Calculated properties

crystal  symmetry  case  functional  remark  result
wurtz-stannite Ag2CdGeS4 (0 1 0)  -  atoms: as cut, against: InP  r²SCAN+rVV10  -  semi-local DFT ionization potential (IP) 5.24 eV; E_vac − E_CBM (semilocal DFT) 4.18 eV; conduction band offset relative to InP (semilocal DFT) 0.14 eV; hole barrier ΔEv from InP with a semi-local functional -0.14 eV; limiting barrier height for carriers from InP without a hybrid functional -0.14 eV
Ca3Ti2O7  I4/mmm  (001) surface, atoms: as cut  r²SCAN+rVV10  from the mean of two faces 2.6 eV apart  semi-local DFT ionization potential (IP) 4.67 eV; E_vac − E_CBM (semilocal DFT) 2.37 eV
GaAlTeO6  P42nm  (110) surface, against: GaAs  r²SCAN+rVV10  -  semi-local DFT ionization potential (IP) 8.39 eV; E_vac − E_CBM (semilocal DFT) 5.77 eV
Bi(N3)3 (bismuth triazide)  #2  (0 1 0) facet, against: Si  r²SCAN+rVV10  -  semi-local DFT ionization potential (IP) 7.23 eV; E_vac − E_CBM (semilocal DFT) 4.79 eV
Cs2AgBiF6 (1 0 0)  #225  against: InP  r²SCAN+rVV10  about 1.3 eV more on a face of like energy  semi-local DFT ionization potential (IP) 4.32 eV; E_vac − E_CBM (semilocal DFT) 1.19 eV
ScGeTe3 (11-20)  #148  atoms: as cut  r²SCAN+rVV10  -  semi-local DFT ionization potential (IP) 5.77 eV; E_vac − E_CBM (semilocal DFT) 5.07 eV
Cd3BeS4 (1 1 0)  #215  -  r²SCAN+rVV10  -  semi-local DFT ionization potential (IP) 6.40 eV; E_vac − E_CBM (semilocal DFT) 4.24 eV
La8GaAl7O24 (11-20)  #148  against: InP  r²SCAN  about 1.0 eV less on a face of like energy  semi-local DFT ionization potential (IP) 6.77 eV; E_vac − E_CBM (semilocal DFT) 2.17 eV